DFT results

HSE06 predicts that a neutral missing Cl atom (3-fold site) in cotunnite-type EuCl2 (24-site supercell) (remark: doubtful) has a calculated maximum bandgap in the neighbourhood of the Fermi energy of 1.622 eV. MACE-MPA-0 (machine-learned potential) gives a neutral missing Pb atom (next to 6 S) in ordered PbS0.75Se0.25 (R-3m, no. 166) (vs. pure elements, 32 atoms/cell) a ΔEf of 1.68 eV. r2SCAN gives Pb3PdO4 (I4/mmm) an electronic density of states near the Fermi level (within about 0.4 eV) of 0.041 states/eV per atom. PBEsol gives a (010) slab of Ta2W4Mo (Cm, no. 8) (9.0 Å slab) a surface formation energy of 3.32 J/m^2. r2SCAN predicts that In substituting for W (site 2 of 2) in NbW2SnS8 (P3m1) (1 in 6) has an electronic density of states near the Fermi level (within about 0.4 eV) of 0.339 states/eV per atom. LDA predicts that the (100) surface of SrZnSb2 (I4/mmm) (10.9 Å film) has a calculated E_gap of 0.00 eV. HSE06 predicts that Tl2SeBr6 (I4/m, no. 87) has a calculated maximum bandgap in the neighbourhood of the Fermi energy of 2.478 eV and a calculated E_LUMO − E_HOMO of 2.478 eV. HISS predicts that Ba2Pt2In (C2/c, no. 15) has an electronic density of states near the Fermi level (within about 0.2 eV) of 0.271 states/eV per atom. r2SCAN gives BaCu2O3 (Cmmm, no. 65) an electronic density of states near the Fermi level (within about 0.4 eV) of 0.301 states/eV per atom. r²SCAN+D3(BJ) predicts that a sheet of WMo2Se4Te2 (Cm) (2 layers) has an electron effective mass m* of 0.52 mₑ. HSE06 predicts that a neutral missing Lu atom in LuAl3C3 (P6_3/mmc, no. 194) (56-site supercell) has a calculated maximum bandgap in the neighbourhood of the Fermi energy of 0.842 eV and a calculated E_LUMO − E_HOMO of 0.000 eV. PBEsol predicts that Lu substituting for Mo in MoP2 (Cmc21) (1 in 12) has a substitutional energy of 0.65 eV.